Relaxed structures from a DFT study of interstitial Ge at the Frank partial of interstitial type in Si (Fd-3m)

They can include metastable forms and reference structures, such as a clean host or a free molecule. Learned potentials proposed many of the starting structures, and made any amorphous part.

The defect in the dipole's cell (GeSi624, charge +2), relaxed in r2SCAN:
625
Lattice="20.0514 -20.3168 -0.0005 20.2121 20.3168 -0.0013 0 0 15.3992" pbc="T T T"
Si 25.359 -12.414 0.024
Si 18.647 -9.762 0.02
Si 14.154 -9.111 0.005
Si 20.893 -9.029 0.04
Si 14.155 -6.734 0.043
Si 28.099 3.384 0.034
Si 25.579 6.812 0.029
Si 18.808 9.015 0.036
Si 21.056 9.769 0.013
Si 14.334 12.386 0.019
Si 25.369 -10.073 0.06
Si 27.66 -9.561 0.102
Si 27.648 -7.183 0.115
Si 20.912 -6.681 0.08
Si 29.926 -6.635 0.123
Si 23.187 -6.021 0.099
Si 16.388 -5.881 0.068
Si 23.222 -3.654 0.135
Si 16.398 -3.507 0.117
Si 11.806 -2.807 0.121
Si 18.675 -2.735 0.126
Si 21.064 2.748 0.12
Si 23.345 3.533 0.106
Si 16.47 3.596 0.137
Si 23.351 5.917 0.058
Si 16.511 5.971 0.097
Si 9.783 6.54 0.131
Si 18.79 6.663 0.075
Si 12.054 7.113 0.117
Si 12.047 9.491 0.099
Si 14.33 10.039 0.057
Si 29.927 -4.256 0.155
Si 25.504 -2.992 0.156
Si 18.729 -0.365 0.188
Si 21.006 0.375 0.186
Si 14.181 2.885 0.166
Si 9.765 4.144 0.178
Si 25.498 -0.587 0.289
Si 14.186 0.468 0.278
Si 11.922 -0.298 0.426
Ge 29.3 1.38 0.433
Si 27.834 -0.47 0.497
Si 8.29 -1.338 1.467
Si 6.002 -1.134 1.591
Si 33.492 1.186 1.553
Si 19.716 -19.146 1.75
Si 35.745 -1.919 1.723
Si 33.615 -1.08 1.662
Si 5.947 1.128 1.658
Si 3.834 1.954 1.736
Si 37.778 1.98 1.73
Si 22.063 18.35 1.728
Si 19.912 19.159 1.745
Si 17.557 -15.994 1.838
Si 6.379 -4.754 1.839
Si 8.501 -3.63 1.84
Si 31.229 1.63 1.834
Si 19.924 15.214 1.849
Si 22.119 16.01 1.831
Si 24.117 -16.064 1.874
Si 19.754 -15.206 1.856
Si 26.444 -13.264 1.949
Si 13.124 -13.107 1.884
Si 19.752 -12.876 1.9
Si 15.302 -12.181 1.898
Si 21.988 -12.156 1.922
Si 15.296 -9.832 1.932
Si 10.822 -9.537 1.895
Si 10.863 -7.164 1.892
Si 33.309 -4.742 1.888
Si 35.599 -4.234 1.861
Si 6.365 4.728 1.904
Si 33.386 4.9 1.874
Si 28.861 7.28 1.893
Si 22.206 9.032 1.941
Si 28.892 9.648 1.9
Si 24.429 9.901 1.919
Si 17.705 12.148 1.915
Si 24.431 12.257 1.883
Si 19.939 12.882 1.893
Si 13.251 13.242 1.942
Si 26.612 13.239 1.864
Si 28.744 -10.469 2.032
Si 22.006 -9.823 1.963
Si 24.284 -9.212 1.989
Si 17.521 -8.999 1.951
Si 31.007 -7.549 2.039
Si 24.301 -6.853 2.023
Si 17.532 -6.641 1.991
Si 26.585 -6.257 2.049
Si 12.989 -6.014 1.973
Si 19.792 -5.88 2.008
Si 12.976 -3.584 2.037
Si 19.824 -3.516 2.048
Si 15.239 -2.733 2.05
Si 24.529 2.748 2.013
Si 19.907 3.525 2.041
Si 26.786 3.672 2.003
Si 31.247 3.922 1.973
Si 19.935 5.889 2.001
Si 26.739 6.103 1.967
Si 13.122 6.187 2.046
Si 22.196 6.668 1.98
Si 15.402 6.814 2.019
Si 8.702 7.47 2.043
Si 15.419 9.177 1.983
Si 17.693 9.811 1.957
Si 10.968 10.397 2.029
Si 26.616 -3.859 2.086
Si 22.113 -2.798 2.062
Si 22.149 -0.415 2.113
Si 17.586 0.419 2.12
Si 17.616 2.794 2.063
Si 10.801 3.143 2.137
Si 13.084 3.784 2.082
Si 28.935 -3.384 2.202
Si 15.318 -0.341 2.175
Si 24.422 0.341 2.166
Si 10.881 0.71 2.425
Si 28.87 -1.044 2.564
Si 8.822 -0.073 3.331
Si 5.018 -1.919 3.538
Si 30.831 0.032 3.46
Si 34.569 1.95 3.494
Si 32.523 -1.596 3.633
Si 2.86 -1.157 3.641
Si 36.787 -1.138 3.644
Si 36.735 1.179 3.629
Si 7.15 1.591 3.576
Si 20.739 -18.344 3.675
Si 2.827 1.157 3.661
Si 18.882 18.356 3.666
Si 20.827 -16.003 3.776
Si 23.048 -15.27 3.801
Si 16.487 -15.221 3.779
Si 23.078 -12.956 3.844
Si 16.443 -12.896 3.817
Si 18.654 -12.095 3.832
Si 11.965 -10.189 3.827
Si 7.573 -7.669 3.8
Si 9.712 -6.518 3.806
Si 5.174 -4.208 3.754
Si 9.729 -4.132 3.79
Si 32.251 -3.898 3.825
Si 7.447 3.875 3.825
Si 34.534 4.245 3.777
Si 29.978 6.663 3.841
Si 32.136 7.77 3.811
Si 27.742 10.289 3.825
Si 21.052 12.111 3.821
Si 23.263 12.926 3.804
Si 16.613 12.954 3.834
Si 23.218 15.248 3.762
Si 16.626 15.273 3.786
Si 18.845 16.011 3.767
Si 25.361 -12.411 3.875
Si 25.373 -10.07 3.912
Si 18.657 -9.754 3.872
Si 14.129 -9.14 3.86
Si 20.905 -9.014 3.892
Si 14.143 -6.753 3.897
Si 20.928 -6.663 3.929
Si 23.207 -5.985 3.949
Si 16.379 -5.89 3.919
Si 27.939 2.832 3.923
Si 23.36 3.525 3.941
Si 29.941 4.294 3.858
Si 23.354 5.912 3.905
Si 16.511 5.971 3.946
Si 18.79 6.662 3.923
Si 25.577 6.82 3.888
Si 18.809 9.014 3.884
Si 25.587 9.209 3.853
Si 21.055 9.768 3.862
Si 14.332 10.038 3.907
Si 14.336 12.384 3.868
Si 27.663 -9.555 3.954
Si 27.661 -7.177 3.972
Si 29.947 -6.668 4.008
Si 23.25 -3.608 3.985
Si 16.392 -3.513 3.968
Si 25.539 -2.912 4.009
Si 11.805 -2.807 3.971
Si 18.671 -2.738 3.976
Si 18.728 -0.367 4.036
Si 21.007 0.373 4.031
Si 21.072 2.747 3.963
Si 14.181 2.883 4.015
Si 16.47 3.596 3.985
Si 9.766 4.143 4.029
Si 9.784 6.54 3.982
Si 12.055 7.112 3.969
Si 12.049 9.491 3.953
Si 29.966 -4.304 4.082
Si 25.536 -0.486 4.117
Si 14.185 0.467 4.127
Si 11.921 -0.297 4.276
Si 27.812 0.243 4.252
Si 8.287 -1.336 5.318
Si 5.998 -1.133 5.44
Si 33.65 1.163 5.439
Si 31.355 1.353 5.386
Si 33.736 -1.103 5.537
Si 5.945 1.129 5.507
Si 19.711 -19.146 5.59
Si 35.837 -1.951 5.594
Si 3.832 1.954 5.585
Si 37.772 1.981 5.563
Si 22.057 18.353 5.572
Si 19.903 19.158 5.588
Si 24.118 -16.064 5.722
Si 17.57 -15.994 5.694
Si 19.764 -15.204 5.71
Si 13.091 -13.186 5.724
Si 15.274 -12.219 5.742
Si 10.813 -9.543 5.749
Si 10.861 -7.168 5.743
Si 6.377 -4.751 5.691
Si 33.333 -4.75 5.748
Si 35.625 -4.256 5.719
Si 8.499 -3.627 5.691
Si 31.19 3.673 5.706
Si 33.312 4.801 5.697
Si 24.429 12.259 5.735
Si 19.939 12.881 5.74
Si 26.608 13.243 5.718
Si 19.924 15.214 5.696
Si 22.117 16.013 5.678
Si 26.445 -13.264 5.799
Si 19.76 -12.873 5.751
Si 21.994 -12.15 5.772
Si 15.282 -9.862 5.779
Si 22.015 -9.815 5.813
Si 24.291 -9.197 5.837
Si 17.51 -9.013 5.799
Si 17.526 -6.652 5.839
Si 12.985 -6.017 5.824
Si 6.366 4.728 5.753
Si 26.734 6.057 5.807
Si 22.196 6.664 5.828
Si 28.827 7.277 5.765
Si 22.204 9.029 5.79
Si 15.421 9.176 5.833
Si 28.883 9.648 5.757
Si 17.694 9.811 5.805
Si 24.425 9.902 5.773
Si 17.706 12.149 5.762
Si 13.262 13.236 5.798
Si 28.748 -10.468 5.882
Si 31.02 -7.563 5.912
Si 24.312 -6.834 5.87
Si 26.595 -6.227 5.893
Si 19.788 -5.884 5.856
Si 26.627 -3.818 5.927
Si 12.974 -3.586 5.887
Si 19.821 -3.52 5.896
Si 22.109 -2.795 5.911
Si 15.236 -2.735 5.899
Si 24.493 2.742 5.885
Si 17.618 2.793 5.911
Si 19.91 3.523 5.887
Si 26.754 3.601 5.85
Si 13.086 3.781 5.931
Si 19.934 5.888 5.85
Si 13.124 6.182 5.895
Si 15.404 6.812 5.869
Si 8.703 7.471 5.893
Si 10.975 10.387 5.892
Si 28.909 -3.196 5.98
Si 22.14 -0.418 5.964
Si 15.315 -0.342 6.024
Si 24.408 0.343 6.011
Si 17.583 0.418 5.967
Si 10.802 3.142 5.987
Si 28.819 -0.747 6.269
Si 10.881 0.709 6.276
Si 8.821 -0.07 7.18
Si 30.843 0.069 7.221
Si 5.011 -1.914 7.387
Si 32.524 -1.586 7.449
Si 7.146 1.591 7.426
Si 34.639 1.947 7.387
Si 20.734 -18.343 7.52
Si 2.85 -1.157 7.491
Si 36.829 -1.143 7.518
Si 2.822 1.156 7.508
Si 36.791 1.173 7.495
Si 18.914 18.35 7.531
Si 20.835 -16.003 7.627
Si 16.471 -15.223 7.619
Si 5.17 -4.202 7.603
Si 9.728 -4.133 7.64
Si 29.969 4.191 7.648
Si 34.513 4.24 7.609
Si 32.129 7.741 7.648
Si 16.641 15.261 7.645
Si 23.213 15.254 7.61
Si 18.856 16.006 7.621
Si 23.054 -15.268 7.651
Si 23.082 -12.954 7.693
Si 16.438 -12.9 7.661
Si 25.365 -12.405 7.723
Si 18.65 -12.097 7.677
Si 11.963 -10.211 7.67
Si 18.655 -9.757 7.719
Si 14.125 -9.152 7.705
Si 20.903 -9.014 7.739
Si 7.569 -7.669 7.652
Si 14.141 -6.762 7.743
Si 9.709 -6.52 7.656
Si 32.252 -3.882 7.665
Si 7.446 3.873 7.675
Si 29.993 6.587 7.655
Si 25.576 6.79 7.732
Si 18.808 9.014 7.734
Si 25.586 9.19 7.697
Si 21.054 9.767 7.711
Si 27.734 10.286 7.677
Si 21.05 12.11 7.67
Si 14.344 12.38 7.722
Si 16.621 12.945 7.689
Si 23.257 12.934 7.651
Si 25.378 -10.062 7.758
Si 27.667 -9.544 7.8
Si 27.661 -7.161 7.814
Si 20.927 -6.663 7.777
Si 29.931 -6.593 7.826
Si 23.206 -5.982 7.796
Si 16.376 -5.896 7.767
Si 23.247 -3.606 7.833
Si 16.389 -3.517 7.816
Si 11.805 -2.807 7.821
Si 18.667 -2.741 7.824
Si 21.057 2.745 7.82
Si 27.909 2.826 7.8
Si 23.336 3.526 7.807
Si 16.474 3.594 7.836
Si 23.344 5.909 7.759
Si 16.512 5.969 7.797
Si 9.784 6.537 7.831
Si 18.791 6.661 7.773
Si 12.058 7.1 7.819
Si 12.055 9.472 7.803
Si 14.334 10.034 7.758
Si 29.941 -4.189 7.87
Si 25.534 -2.903 7.857
Si 18.719 -0.37 7.884
Si 20.993 0.372 7.878
Si 14.184 2.883 7.866
Si 9.764 4.142 7.878
Si 25.521 -0.477 7.966
Si 14.187 0.467 7.978
Si 11.922 -0.298 8.126
Si 27.779 0.288 8.109
Si 8.283 -1.334 9.165
Si 31.372 1.379 9.151
Si 5.995 -1.132 9.29
Si 33.658 1.157 9.293
Si 35.82 -1.95 9.44
Si 33.712 -1.11 9.381
Si 5.94 1.129 9.357
Si 3.825 1.953 9.435
Si 37.799 1.982 9.43
Si 22.066 18.351 9.434
Si 19.732 -19.147 9.45
Si 17.567 -15.993 9.534
Si 6.373 -4.745 9.539
Si 8.497 -3.625 9.539
Si 31.197 3.677 9.545
Si 33.315 4.803 9.54
Si 22.121 16.011 9.533
Si 19.915 19.158 9.455
Si 24.117 -16.066 9.574
Si 19.761 -15.204 9.554
Si 26.444 -13.265 9.646
Si 13.091 -13.186 9.567
Si 19.759 -12.873 9.597
Si 15.274 -12.219 9.587
Si 21.994 -12.151 9.619
Si 15.281 -9.863 9.626
Si 10.814 -9.553 9.59
Si 17.508 -9.015 9.646
Si 10.861 -7.175 9.587
Si 33.327 -4.745 9.593
Si 35.622 -4.256 9.564
Si 6.365 4.727 9.603
Si 28.845 7.238 9.587
Si 22.202 9.03 9.641
Si 28.892 9.62 9.589
Si 24.42 9.909 9.61
Si 17.709 12.145 9.618
Si 24.425 12.264 9.577
Si 19.941 12.879 9.594
Si 13.258 13.24 9.643
Si 26.603 13.249 9.564
Si 19.929 15.211 9.552
Si 28.746 -10.47 9.725
Si 22.013 -9.817 9.66
Si 24.289 -9.199 9.684
Si 31.013 -7.555 9.716
Si 24.308 -6.837 9.717
Si 17.524 -6.655 9.687
Si 26.59 -6.23 9.739
Si 12.985 -6.021 9.671
Si 19.785 -5.887 9.704
Si 12.974 -3.588 9.735
Si 19.816 -3.524 9.744
Si 15.237 -2.736 9.749
Si 24.487 2.739 9.742
Si 19.91 3.523 9.747
Si 26.746 3.603 9.721
Si 19.933 5.888 9.703
Si 26.733 6.055 9.662
Si 13.124 6.181 9.748
Si 22.194 6.665 9.682
Si 15.404 6.811 9.719
Si 8.702 7.469 9.739
Si 15.422 9.175 9.685
Si 17.696 9.808 9.658
Si 10.971 10.391 9.718
Si 26.622 -3.822 9.769
Si 28.901 -3.185 9.819
Si 22.101 -2.8 9.759
Si 22.12 -0.421 9.811
Si 17.588 0.417 9.822
Si 17.619 2.793 9.766
Si 10.802 3.142 9.836
Si 13.086 3.78 9.782
Si 15.318 -0.343 9.876
Si 24.377 0.338 9.855
Si 28.8 -0.732 10.108
Si 10.88 0.709 10.125
Si 8.82 -0.071 11.029
Si 30.839 0.111 10.991
Si 5.018 -1.916 11.241
Si 34.64 1.952 11.236
Si 32.487 -1.577 11.292
Si 2.859 -1.156 11.348
Si 36.788 1.173 11.345
Si 7.146 1.592 11.274
Si 20.736 -18.345 11.385
Si 36.802 -1.144 11.371
Si 2.825 1.157 11.366
Si 34.526 4.247 11.449
Si 18.894 18.351 11.386
Si 20.825 -16.003 11.477
Si 23.046 -15.272 11.5
Si 16.48 -15.22 11.462
Si 23.076 -12.959 11.542
Si 16.442 -12.898 11.505
Si 18.652 -12.098 11.524
Si 11.965 -10.204 11.515
Si 7.573 -7.668 11.489
Si 9.711 -6.516 11.498
Si 5.172 -4.204 11.456
Si 9.729 -4.13 11.485
Si 32.24 -3.883 11.509
Si 7.447 3.875 11.524
Si 29.983 4.196 11.496
Si 30.002 6.593 11.499
Si 32.136 7.749 11.491
Si 25.583 9.219 11.534
Si 27.742 10.289 11.506
Si 21.052 12.111 11.523
Si 16.616 12.948 11.539
Si 23.262 12.927 11.503
Si 23.218 15.249 11.464
Si 16.635 15.265 11.495
Si 18.851 16.007 11.471
Si 25.359 -12.414 11.571
Si 25.369 -10.074 11.605
Si 18.653 -9.758 11.566
Si 27.659 -9.561 11.646
Si 14.127 -9.149 11.552
Si 20.9 -9.02 11.587
Si 14.143 -6.759 11.592
Si 20.92 -6.67 11.625
Si 29.931 -6.655 11.643
Si 23.197 -5.996 11.644
Si 16.378 -5.894 11.616
Si 23.35 5.915 11.611
Si 16.511 5.97 11.648
Si 18.79 6.663 11.625
Si 25.568 6.835 11.563
Si 18.808 9.015 11.587
Si 12.048 9.491 11.647
Si 21.055 9.769 11.563
Si 14.331 10.037 11.606
Si 14.337 12.384 11.569
Si 27.648 -7.184 11.656
Si 29.942 -4.287 11.655
Si 23.234 -3.621 11.68
Si 16.392 -3.516 11.667
Si 25.518 -2.935 11.704
Si 11.806 -2.806 11.669
Si 18.67 -2.74 11.676
Si 18.729 -0.368 11.741
Si 21.008 0.372 11.742
Si 21.07 2.746 11.679
Si 27.922 2.817 11.654
Si 14.182 2.883 11.716
Si 23.356 3.527 11.671
Si 16.47 3.595 11.687
Si 9.765 4.143 11.727
Si 9.783 6.54 11.68
Si 12.054 7.112 11.666
Si 25.476 -0.508 11.798
Si 14.186 0.467 11.827
Si 27.71 0.232 11.944
Si 11.922 -0.297 11.974
Si 31.372 1.415 12.933
Si 8.29 -1.336 13.016
Si 6.003 -1.133 13.142
Si 33.647 1.161 13.131
Si 33.66 -1.104 13.239
Si 5.947 1.129 13.208
Si 19.712 -19.146 13.308
Si 35.78 -1.941 13.296
Si 3.834 1.954 13.288
Si 37.772 1.98 13.294
Si 22.06 18.352 13.282
Si 19.907 19.159 13.304
Si 24.116 -16.063 13.423
Si 17.554 -15.994 13.389
Si 19.751 -15.209 13.407
Si 13.108 -13.164 13.409
Si 19.748 -12.88 13.448
Si 15.287 -12.208 13.432
Si 10.82 -9.535 13.435
Si 10.862 -7.162 13.433
Si 6.379 -4.754 13.389
Si 33.318 -4.743 13.438
Si 35.613 -4.251 13.413
Si 8.501 -3.629 13.389
Si 31.226 3.716 13.4
Si 33.339 4.825 13.377
Si 28.863 7.279 13.426
Si 28.892 9.648 13.429
Si 24.431 12.258 13.432
Si 19.939 12.881 13.444
Si 26.612 13.239 13.413
Si 19.925 15.213 13.402
Si 22.119 16.01 13.382
Si 26.443 -13.264 13.497
Si 21.983 -12.164 13.47
Si 15.288 -9.852 13.473
Si 21.997 -9.834 13.51
Si 24.271 -9.229 13.533
Si 17.514 -9.009 13.495
Si 17.528 -6.649 13.537
Si 12.988 -6.014 13.519
Si 26.77 3.711 13.512
Si 6.365 4.729 13.453
Si 26.731 6.126 13.482
Si 22.195 6.669 13.531
Si 22.205 9.032 13.491
Si 15.419 9.177 13.534
Si 17.693 9.812 13.509
Si 24.428 9.902 13.466
Si 17.705 12.15 13.469
Si 13.252 13.242 13.491
Si 28.744 -10.468 13.577
Si 31.005 -7.543 13.577
Si 24.277 -6.877 13.565
Si 26.553 -6.295 13.587
Si 19.789 -5.884 13.555
Si 26.571 -3.915 13.61
Si 12.975 -3.584 13.584
Si 19.823 -3.519 13.596
Si 28.866 -3.42 13.586
Si 22.112 -2.8 13.613
Si 15.238 -2.733 13.598
Si 17.616 2.794 13.614
Si 24.531 2.75 13.609
Si 19.906 3.525 13.594
Si 13.084 3.784 13.631
Si 19.934 5.889 13.553
Si 13.122 6.187 13.595
Si 15.402 6.813 13.569
Si 8.702 7.471 13.59
Si 10.967 10.4 13.575
Si 22.155 -0.416 13.677
Si 15.317 -0.341 13.725
Si 24.435 0.335 13.729
Si 17.585 0.419 13.671
Si 10.801 3.143 13.686
Si 28.697 -1.083 13.77
Si 10.882 0.71 13.974
Si 30.642 -0.098 14.48
Si 8.824 -0.072 14.88
Si 5.02 -1.919 15.088
Si 32.402 -1.567 15.142
Si 7.151 1.591 15.125
Si 34.577 1.96 15.094
Si 20.739 -18.344 15.23
Si 2.861 -1.158 15.194
Si 36.792 -1.137 15.212
Si 2.827 1.156 15.213
Si 36.739 1.18 15.206
Si 18.885 18.355 15.232
Si 20.826 -16.003 15.327
Si 16.465 -15.221 15.32
Si 7.576 -7.675 15.344
Si 5.175 -4.207 15.304
Si 9.73 -4.134 15.338
Si 34.501 4.258 15.313
Si 32.213 7.853 15.343
Si 23.218 15.249 15.312
Si 16.625 15.273 15.346
Si 18.844 16.01 15.32
Si 23.047 -15.271 15.351
Si 23.075 -12.958 15.393
Si 16.433 -12.897 15.361
Si 18.645 -12.102 15.377
Si 11.997 -10.131 15.365
Si 9.714 -6.521 15.352
Si 32.227 -3.885 15.353
Si 7.446 3.875 15.374
Si 30.162 4.492 15.37
Si 30.093 6.799 15.35
Si 25.59 9.203 15.395
Si 27.747 10.279 15.364
Si 21.053 12.111 15.372
Si 23.263 12.927 15.353
Si 16.612 12.955 15.39
